Computed values

When Ce-alloyed polar Pca2₁ Hf0.5Zr0.5O2 with Ce on 6.25% of cation sites ((001)-oriented film at +1% epitaxial strain, biaxial, one Hf15Zr15Ce2O64 special quasirandom structure, uniform switching in which polar layers become spacers and vice versa) is calculated with r2SCAN+rVV10 (remark: not checked against measurements), the energy barrier for polarization reversal is 53.2 meV per formula unit, the energy difference between the reversed and initial states at fixed dopant positions is -0.2 meV per formula unit and the half of the polarisation reversal 2P_s along the c-axis is 47.8 μC/cm².